Computed values

r2SCAN meta-GGA predicts that RbKCoH5 in Imma has a theoretical density of 2.58 g/cm^3, an energy relative to competing phases of 65 meV atom⁻¹ and an E_coh of 2.44 eV per atom.
r2SCAN meta-GGA gives La4O4Se3 in Amm2 a theoretical density of 6.10 g/cm^3, an energy relative to competing phases of -37 meV atom⁻¹ and an E_coh of 6.28 eV per atom. Experimentally, it has a density of 6.19 g/cm³ (single crystal, directly measured density).
r2SCAN meta-GGA predicts that LuMgPd2 in P63/mmc has a theoretical density of 9.08 g/cm^3, an energy relative to competing phases of 16 meV atom⁻¹, an E_coh of 4.38 eV per atom and a density of states at the Fermi energy of 0.43 per eV per atom.
r2SCAN meta-GGA predicts that Li4MgP2 in Pmm2 has a theoretical density of 1.76 g/cm^3, an energy relative to competing phases of 47 meV atom⁻¹ and an E_coh of 2.91 eV per atom.
r2SCAN meta-GGA predicts that Na2CaZrO4 in P1 has a theoretical density of 3.92 g/cm^3, an energy relative to competing phases of 61 meV atom⁻¹ and an E_coh of 5.51 eV per atom.
DFT (PBEsol) gives Au2PbSb in Pmc21 a theoretical density of 13.28 g/cm^3 and a density of states at the Fermi energy of 0.40 per eV per atom.
r2SCAN meta-GGA gives LiCaFeAs2 in P2/m a theoretical density of 4.09 g/cm^3, an energy relative to competing phases of 12 meV atom⁻¹ and an E_coh of 3.61 eV per atom.
r²SCAN+rVV10 gives SnTe in P63/mmc a theoretical density of 6.37 g/cm^3, an energy relative to competing phases of 34 meV atom⁻¹, an E_coh of 3.23 eV per atom and a density of states at the Fermi energy of 0.02 per eV per atom. Measurements on SnTe (Fm-3m) find a cohesive energy of 568 kJ/mol, or 2.94 eV per atom (heats of formation). Measurements on SnTe (cubic, Fm-3m) find a density of 6.5 g/cm³ (298 K).
r2SCAN meta-GGA predicts that YPaS2 in R-3m has a theoretical density of 7.58 g/cm^3, an energy relative to competing phases of 14 meV atom⁻¹, an E_coh of 6.09 eV per atom and a density of states at the Fermi energy of 0.78 per eV per atom.
r²SCAN+rVV10 gives TlAuBr4 in C2/c a theoretical density of 6.43 g/cm^3, an energy relative to competing phases of -40 meV atom⁻¹ and an E_coh of 2.50 eV per atom.
r2SCAN meta-GGA predicts that BaNiO2 in Cmcm has a theoretical density of 5.46 g/cm^3, an energy relative to competing phases of 47 meV atom⁻¹ and an E_coh of 5.11 eV per atom.
r²SCAN+rVV10 predicts that YHTe in P-6m2 has a theoretical density of 6.22 g/cm^3, an energy relative to competing phases of -107 meV atom⁻¹ and an E_coh of 4.43 eV per atom.
r2SCAN meta-GGA predicts that Na5As2H in P4mm has a theoretical density of 2.50 g/cm^3, an energy relative to competing phases of 21 meV atom⁻¹ and an E_coh of 2.16 eV per atom.
r²SCAN+rVV10 predicts that Ca2Sn3Te5 in R-3m has a theoretical density of 5.56 g/cm^3, an energy relative to competing phases of 25 meV atom⁻¹ and an E_coh of 3.65 eV per atom.
r²SCAN+rVV10 gives ordered BiBr1.5Cl1.5 in P-3 a theoretical density of 5.37 g/cm^3, an energy relative to competing phases of 24 meV atom⁻¹ and an E_coh of 2.68 eV per atom.
DFT (PBEsol) gives AcF3 in Pmmn a theoretical density of 8.78 g/cm^3. When AcF3 (hexagonal, P-3c1) is measured, the density is 7.88 g/cm³ (298 K).